Computed values

When trigonal PtCr₂Te₆ in P-31m, No. 162 is calculated with r2SCAN with spin–orbit coupling, the magnetic anisotropy constant is -2.65 MJ/m³ and the magnetic anisotropy energy is -1.9 meV per magnetic atom.